Calculated properties

GGA-PBE predicts that tetragonal O6 Ru1 Sr2 Ti1 in P4/mmm, #123 (remark: doubtful: the k-mesh, or the interpolation on it, may be too coarse) has a spin polarisation near the Fermi level of 1.32 % and a largest spin moment on one atom of 0.103 μB.

GGA-PBEsol predicts that orthorhombic Fe4 Mn1 Pd2 Pt1 in Pmmm, #47 (periodic 2/2 multilayer) has a spin polarisation near the Fermi level of -20.63 % and a largest spin moment on one atom of 2.889 μB.

LDA+U gives Co2Zn2O2TeSe in P3m1 (1 + 1 superlattice) a spin polarisation near the Fermi level of -61.65 % and a largest spin moment on one atom of 2.484 μB.